DFT results

the reaction cyclo[C(CH2)CCCCHCH]* + O* → cyclo[C(CH)CCCCHCH]* + OH* on Ru(10-15)
functional: r²SCAN+rVV10//rev-vdW-DF2
remark: the same calculation in rev-vdW-DF2 missed its lab check
activation energy E_a (reference: reactants adsorbed separately): 1.61 eV

the reaction PhEt* + O* → cyclo[C(CHCH3)CHCHCHCHCH]* + OH* on Mo(321), PhEt: ethylbenzene
functional: RPBE//rev-vdW-DF2
activation energy E_a (reference: reactants adsorbed separately): 1.26 eV